First-principles data

At the HSE06 level, tetragonal Cu₂AgSb (space group P4/mmm) shows a calculated Eg of 0.00 eV.

At the r2SCAN level, orthorhombic Ge₃Sn₂SeTe₄ (space group Imm2) shows a volume per atom of 29.1 Å³ per atom.